DFT results

At the r2SCAN ΔSCF on r2SCAN+rVV10 geometries level, a surface Zn atom (bonded to 3 O, and to N of the adsorbate; 0.1 Å above the adsorbate-free surface's top heavy atom; one of 2 alike) beside the adsorbed product of the step SiH(NMe2)3 → SiH(NMe2)2* + NMe2* on adsorbate-free wurtzite-type ZnO(10-10) (at a coverage of 0.75/nm²) (remark: its lab check passed, but had no case like this; its calibration, in a metal, may not carry over; the product may have lower forms) shows a BE(Zn 2p3/2) relative to E_vac of the surface prior to adsorption (single-line experimental calibration) of 1025.94 eV.